Simulation summary

orthorhombic Mn₂AlC₂ (Cmmm); PBE; ΔE_f: 0.40 eV/atom
rhombohedral ordered Hf₀.₄Ti₀.₆N (R3̄m); PET-OMat-S (machine-learned potential); ΔE_f: -1.78 eV/atom